| formula | system | functional | remark | result |
|---|---|---|---|---|
| a-Ga2O3 | O atom (of a hydroxyl; neighbours Ga at 1.86 Å (which has 4 O), Ga at 1.97 Å (5 O); H at 0.968 Å; 0.97 Å from the defect) at interstitial H (charge -1; as a hydroxyl; nearest metals Ga at 2.4 Å, Ga at 2.4 Å, Ga at 2.9 Å, Ga at 3.3 Å and Ga at 3.4 Å) | LAK on r2SCAN geometries | such values missed their lab check; a learned potential made the glass; metals trap two of the electrons; includes a lasting rearrangement of the glass | ¹⁷O quadrupolar coupling constant C_Q 7.10 MHz; EFG asymmetry parameter η 0.88 |
| amorphous In-Ga-O with In:Ga = 1:5 | O atom (bonded to 3 Ga at 1.84 to 1.91 Å), defect-free, melt-quenched sample 4 | HSE06 on r2SCAN geometries | such values missed their lab check; a learned potential made the glass | ¹⁷O quadrupolar coupling constant C_Q 6.10 MHz |
| amorphous oxide with a metal composition of In:Ga:Zn = 3:1:1 | O atom (bonded to 3 In and 1 Ga; 2.73 Å from the defect) (the lower in coupling of 2 such) at an O vacancy (charge +2; the missing O was bonded to 4 In; nearest metals In at 2.2 Å, In at 2.6 Å, In at 2.7 Å, In at 3.1 Å and In at 3.6 Å) | HSE06 on r2SCAN geometries | such values missed their lab check; a learned potential made the glass | ¹⁷O quadrupolar coupling constant C_Q -2.85 MHz |
| amorphous In-Ga-O with In:Ga = 2:1 | O atom (bonded to 2 In and 1 Ga; 2.58 Å from the defect) at two interstitial H from a split H2 (charge 0; as one H on metal and a hydroxyl; the metals nearest to either H are In at 1.8 Å, Ga at 2.6 Å, In at 2.7 Å, In at 2.7 Å and In at 2.8 Å) | r²SCAN | such values missed their lab check; a learned potential made the glass | ¹⁷O quadrupolar coupling constant C_Q 4.51 MHz; EFG asymmetry parameter η 0.09 |
| amorphous Ga-Zn-O with Ga:Zn = 2:1 | O atom (bonded to 2 Ga and 2 Zn; 2.81 Å from the defect) at interstitial H (charge -1; as a hydroxyl; nearest metals Zn at 2.3 Å, Ga at 2.4 Å, Zn at 2.9 Å, Ga at 2.9 Å and Ga at 3.1 Å) | r²SCAN | such values missed their lab check; a learned potential made the glass; metals trap two of the electrons; includes a lasting rearrangement of the glass | ¹⁷O quadrupolar coupling constant C_Q 2.27 MHz; EFG asymmetry parameter η 0.47 |
| amorphous In-Ga-O with In:Ga = 3:1 | O atom (bonded to 3 In; 2.54 Å from the defect) at an O vacancy with one H 2.3 Å away (charge -1; as H on metal; the missing O was bonded to 4 In; the metals nearest to the vacant site are Ga at 1.6 Å, In at 2.2 Å, In at 2.3 Å, In at 2.6 Å and In at 3.7 Å) | HSE06 on r2SCAN geometries | such values missed their lab check; a learned potential made the glass; it may ionize in a larger cell; metals trap two of the electrons, and in HSE06 such forms are almost never as stable as charge +1 | ¹⁷O quadrupolar coupling constant C_Q 5.07 MHz |
| amorphous In-Ga-O with In:Ga = 1:2 | O atom (bonded to 1 In and 2 Ga; 3.57 Å from the defect) at an O vacancy (charge +2; the missing O was bonded to 3 Ga; nearest metals Ga at 2.1 Å, Ga at 2.4 Å, Ga at 2.5 Å, In at 3.2 Å and Ga at 3.3 Å) | LAK on r2SCAN geometries | such values missed their lab check; a learned potential made the glass | ¹⁷O quadrupolar coupling constant C_Q 5.64 MHz |
| amorphous oxide with a metal composition of In:Ga:Zn = 1:3:2 | O atom (bonded to 1 In, 1 Ga and 1 Zn at 1.81 to 2.16 Å), defect-free, melt-quenched sample 6 | HSE06 on r2SCAN geometries | such values missed their lab check; a learned potential made the glass | ¹⁷O quadrupolar coupling constant C_Q 5.45 MHz |
| amorphous In-Ga-Zn oxide (In:Ga:Zn = 2:1:3) | O atom (bonded to 3 In and 1 Zn at 2.04 to 2.32 Å), defect-free, quenched sample 7 | HSE06 on r2SCAN geometries | such values missed their lab check; a learned potential made the glass | ¹⁷O quadrupolar coupling constant C_Q 3.80 MHz |
| amorphous InGaZnO4 of low density (5.24 g/cm³) | O atom (bonded to 2 Ga and 1 Zn; 3.98 Å from the defect) at an O vacancy (charge +2; the missing O was bonded to 1 In and 2 Ga; nearest metals Ga at 2.0 Å, In at 2.6 Å, Zn at 2.8 Å, Ga at 2.8 Å and Ga at 3.2 Å) | HSE06 on r2SCAN geometries | such values missed their lab check; a learned potential made the glass; includes a lasting rearrangement of the glass; the sign means little, as η is near 1 | ¹⁷O quadrupolar coupling constant C_Q 5.49 MHz |
| amorphous Ga-Zn-O with Ga:Zn = 5:1 | O atom (bonded to 2 Ga and 2 Zn; to 1 Ga and 2 Zn without the defect; 3.89 Å from the defect) at an O vacancy holding two H (charge +2; as one H on metal and a hydroxyl; the missing O was bonded to 3 Ga; nearest metals Ga at 1.6 Å, Ga at 2.6 Å, Ga at 3.0 Å, Ga at 3.3 Å and Ga at 3.3 Å) | LAK on r2SCAN geometries | such values missed their lab check; a learned potential made the glass | ¹⁷O quadrupolar coupling constant C_Q 4.51 MHz |
| amorphous oxide with a metal composition of In:Ga:Zn = 1:3:6 | O atom (bonded to 3 In and 1 Zn; 3.84 Å from the defect) at an O vacancy holding one H (charge +1; as H on metal; the missing O was bonded to 1 Ga and 3 Zn; nearest metals Zn at 1.7 Å, Zn at 2.1 Å, Ga at 2.7 Å, Zn at 2.7 Å and Ga at 3.5 Å) | LAK on r2SCAN geometries | such values missed their lab check; a learned potential made the glass | ¹⁷O quadrupolar coupling constant C_Q 4.28 MHz |
| amorphous oxide with a metal composition of In:Ga:Zn = 3:1:2 | O atom (bonded to 1 In and 2 Zn; 3.50 Å from the defect) at an O vacancy (charge 0; the missing O was bonded to 3 In and 1 Ga; nearest metals In at 1.9 Å, In at 2.1 Å, In at 2.3 Å, Ga at 2.9 Å and Zn at 3.3 Å) | HSE06 on r2SCAN geometries | such values missed their lab check; a learned potential made the glass | ¹⁷O quadrupolar coupling constant C_Q 4.53 MHz |
| amorphous oxide with a metal composition of In:Ga:Zn = 2:3:1 | O atom (bonded to 1 In and 2 Ga; 2.49 Å from the defect) at an O vacancy holding one H (charge -1; as H on metal; the missing O was bonded to 2 In and 1 Ga; nearest metals In at 1.6 Å, Ga at 2.4 Å, In at 2.4 Å, Ga at 2.8 Å and Zn at 3.1 Å) | LAK on r2SCAN geometries | such values missed their lab check; a learned potential made the glass; metals trap two of the electrons, and in HSE06 such forms are almost never as stable as charge +1 | ¹⁷O quadrupolar coupling constant C_Q 4.52 MHz |
| amorphous In-Ga-Zn oxide (In:Ga:Zn = 1:4:1) | O atom (bonded to 2 Ga at 1.78 to 1.80 Å), defect-free, quenched sample 6 | r²SCAN | such values missed their lab check; a learned potential made the glass | ¹⁷O quadrupolar coupling constant C_Q -5.29 MHz; EFG asymmetry parameter η 0.55 |
| amorphous Ga-Zn oxide (Ga:Zn = 1:2) | O atom (bonded to 2 Ga and 1 Zn; 2.88 Å from the defect) at an O vacancy holding two H (charge +2; as one H on metal and a hydroxyl; the missing O was bonded to 4 Zn; nearest metals Zn at 1.8 Å, Zn at 1.9 Å, Zn at 2.1 Å, Zn at 2.4 Å and Zn at 3.4 Å) | r²SCAN | such values missed their lab check; a learned potential made the glass | ¹⁷O quadrupolar coupling constant C_Q 5.49 MHz; EFG asymmetry parameter η 0.33 |
| amorphous Ga-Zn-O with Ga:Zn = 1:1 | O atom (bonded to 1 Ga and 2 Zn; 3.92 Å from the defect) at interstitial H (charge -1; as a hydroxyl; nearest metals Zn at 2.4 Å, Ga at 2.5 Å, Ga at 2.6 Å, Zn at 2.6 Å and Ga at 2.9 Å) | LAK on r2SCAN geometries | such values missed their lab check; a learned potential made the glass; metals trap two of the electrons | ¹⁷O quadrupolar coupling constant C_Q 4.75 MHz |
| amorphous oxide with a metal composition of In:Ga:Zn = 4:1:1 | O atom (bonded to 3 In; 2.88 Å from the defect) at interstitial H (charge +1; as a hydroxyl; nearest metals In at 2.5 Å, Zn at 2.5 Å, In at 2.6 Å, In at 2.8 Å and In at 3.0 Å) | r²SCAN | such values missed their lab check; a learned potential made the glass | ¹⁷O quadrupolar coupling constant C_Q 5.57 MHz; EFG asymmetry parameter η 0.18 |
| amorphous In-Zn oxide (In:Zn = 1:2) | O atom (bonded to 1 In and 2 Zn; to 1 In and 3 Zn without the defect; 1.48 Å from the defect) at interstitial H (charge +1; as a hydroxyl; nearest metals Zn at 2.3 Å, Zn at 2.4 Å, Zn at 2.5 Å, In at 2.6 Å and Zn at 2.7 Å) | HSE06 on r2SCAN geometries | such values missed their lab check; a learned potential made the glass; includes a lasting rearrangement of the glass | ¹⁷O quadrupolar coupling constant C_Q 3.01 MHz |
| amorphous Ga-Zn-O with Ga:Zn = 1:5 | O atom (neighbours Zn at 1.84 Å (which has 4 O), Zn at 1.88 Å (4 O), Zn at 1.89 Å (4 O); 3.46 Å from the defect) at an O vacancy holding one H (charge -1; as H on metal; the missing O was bonded to 4 Zn; nearest metals Zn at 1.6 Å, Zn at 1.8 Å, Zn at 2.1 Å, Zn at 2.3 Å and Zn at 3.1 Å) | LAK on r2SCAN geometries | such values missed their lab check; a learned potential made the glass; it may ionize in a larger cell; metals trap two of the electrons, and in HSE06 such forms are almost never as stable as charge +1 | ¹⁷O quadrupolar coupling constant C_Q 4.28 MHz; EFG asymmetry parameter η 0.19 |
| amorphous In-Zn-O with In:Zn = 5:1 | O atom (bonded to 3 In at 2.06 to 2.20 Å), defect-free, melt-quenched sample 3 | HSE06 on r2SCAN geometries | such values missed their lab check; a learned potential made the glass | ¹⁷O quadrupolar coupling constant C_Q 4.20 MHz |
| amorphous In2O3 | O atom (bonded to 3 In; 2.70 Å from the defect) at interstitial H (charge -1; as H on metal; nearest metals In at 1.9 Å, In at 2.8 Å, In at 2.8 Å, In at 3.1 Å and In at 3.5 Å) | r²SCAN | such values missed their lab check; a learned potential made the glass; usually not the lowest form at this charge | ¹⁷O quadrupolar coupling constant C_Q 5.77 MHz; EFG asymmetry parameter η 0.41 |
| amorphous In-Zn oxide (In:Zn = 2:1) | O atom (bonded to 2 In and 2 Zn; 3.21 Å from the defect) at interstitial H (charge +1; as a hydroxyl; nearest metals In at 2.6 Å, In at 2.7 Å, In at 2.7 Å, Zn at 2.8 Å and In at 2.9 Å) | LAK on r2SCAN geometries | such values missed their lab check; a learned potential made the glass; includes a lasting rearrangement of the glass | ¹⁷O quadrupolar coupling constant C_Q 3.95 MHz |
| amorphous In-Ga-Zn oxide (In:Ga:Zn = 1:1:4) | O atom (bonded to 1 Ga and 2 Zn; 2.96 Å from the defect) at an O vacancy (charge +2; the missing O was bonded to 4 Zn; nearest metals Zn at 1.9 Å, Zn at 2.0 Å, Zn at 2.2 Å, Zn at 2.5 Å and Zn at 3.4 Å) | LAK on r2SCAN geometries | such values missed their lab check; a learned potential made the glass; includes a lasting rearrangement of the glass | ¹⁷O quadrupolar coupling constant C_Q 4.45 MHz |